* crystalline InGaZnO4 (R3m) at a substitutional Se doping level of 1.4×10²¹/cm³ (Ga-site fraction 11.1%), crystal with Ga and Zn in separate layers, periodic array of neutral dopants, at the undoped r2SCAN lattice, second-lowest competing form, site symmetry 1: r2SCAN (remark: not checked against measurements) energy relative to the preferred form with site symmetry m 0.26 eV, mean radius R1 of the first coordination shell of Se 2.092 Å, minimum nearest-neighbour distance of Se 1.951 Å, longest Se nearest-neighbor bond length 2.477 Å, off-site displacement of the selenium atom 0.45 Å